pyrargyrite silver orthothioantimonite, +2.4% equibiaxial strain in (0001), other strain components zero
functional: HSE06@PBE
calculated minimum direct energy gap: 1.945 eV

HfSiO₄ (hafnium(IV) silicate) [P6̄m2], -1.5% isotropic strain within the (0001) plane
functional: PBEsol
calculated minimum direct energy gap: 4.822 eV